DFT results

We ran DFT (r2SCAN) on In3BN3P (P3m1) (-1% biaxial strain in the (11-20) plane) and found that its strain normal to the (11-20) plane is 0.794 %. When GaNiO3 (P63/mmc, no. 194) (+1% biaxial strain parallel to (11-20)) is calculated with DFT-PBEsol, the strain normal to the (11-20) plane is -1.202 %. We ran DFT (r2SCAN) on Nb2Ta2CN (P3m1, no. 156) (+2% biaxial strain parallel to (11-20)) and found that its strain normal to the (11-20) plane is -1.321 %. We ran DFT (r2SCAN) on SnInAlSrO6 (R3, no. 146) (-1% biaxial strain parallel to (11-20)) and found that its strain normal to the (11-20) plane is 0.514 %. When rhombohedral BiAlO3 (R3c) (+1.6% biaxial strain in the (11-20) plane) is calculated with DFT (r2SCAN), the strain normal to the (11-20) plane is -0.678 %. When GaCuMn (P63/mmc, no. 194) (+0.8% biaxial strain parallel to (11-20)) is calculated with DFT (r2SCAN), the strain normal to the (11-20) plane is -0.461 %. When GaSnAgF6 (P312, no. 149) (-3% biaxial strain parallel to (11-20)) is calculated with DFT (r2SCAN), the strain normal to the (11-20) plane is 5.731 %. When GaIn2Te2Se (P-3m1, no. 164) (+1.5% biaxial strain parallel to (11-20)) is calculated with DFT (r2SCAN), the strain normal to the (11-20) plane is -1.405 %. We ran hybrid DFT (HSE06) on ZnTe (P6422, no. 181) (+2.4% biaxial strain parallel to (11-20)) and found that its strain normal to the (11-20) plane is -1.680 %. When SrLiP (P-6m2, no. 187) (-1.2% biaxial strain parallel to (11-20)) is calculated with hybrid DFT (HSE06), the strain normal to the (11-20) plane is 0.426 %. We ran hybrid DFT (HSE06) on ordered In0.5Al0.5P0.75Sb0.25 (R3m, no. 160) (-1% biaxial strain parallel to (11-20)) and found that its strain normal to the (11-20) plane is 0.670 %. When InGa3As2Sb2 (R3m) (+3% biaxial strain in the (11-20) plane) is calculated with DFT (r2SCAN), the strain normal to the (11-20) plane is -1.716 %. We ran DFT (r2SCAN) on ordered Zn0.25Mg0.75S0.75Se0.25 (R3m, no. 160) (+1% biaxial strain parallel to (11-20)) and found that its strain normal to the (11-20) plane is -0.817 %. We ran DFT-PBEsol on TlAgSe2 (R-3m, no. 166) (-1.2% biaxial strain parallel to (11-20)) and found that its strain normal to the (11-20) plane is 1.285 %. We ran DFT (r2SCAN) on IrMn3Hf2 (R-3m, no. 166) (-1% biaxial strain parallel to (11-20)) (remark: not the ground state) and found that its strain normal to the (11-20) plane is 0.522 %. We ran DFT (r2SCAN) on SnCrO2 (P63/mmc, no. 194) (-0.75% biaxial strain parallel to (11-20)) and found that its strain normal to the (11-20) plane is 0.573 %.